Computed values

We ran r2SCAN on monoclinic ScGa₃HO₅ (C2/m) and found that its lattice thermal conductivity along a at 300 K by the Boltzmann equation in r2SCAN is 3.32 W/(m K), its lattice thermal conductivity along b at 300 K by the Boltzmann equation in r2SCAN is 10.93 W/(m K), its lattice thermal conductivity along c at 300 K by the Boltzmann equation in r2SCAN is 2.60 W/(m K), its free path beyond which half of the heat is carried at 300 K by the Boltzmann equation in r2SCAN is 13.2 nm, its mean lattice thermal conductivity with one isotope of each element at 300 K by the Boltzmann equation in r2SCAN is 5.71 W/(m K) and its share of the heat-carrying phonons' scattering that is by four-phonon collisions at 300 K by the Boltzmann equation in r2SCAN is 14.6 %.